crystal & symmetry & case & method & hole effective mass (harmonic mean over directions) [m_e] \\
\hline
trigonal ScAgSe2 & P-3m1 & - & mBEEF & 0.331 \\
cubic Cs2InBiBr6 & Fm-3m & (001) biaxial strain, ε = +2% & TASK & 0.163 \\